DFT results

Compound; Symmetry; Functional; Calculated bandgap [eV]
Ag2AuIrCl8; P-1, #2; r2SCAN+rVV10; 0.00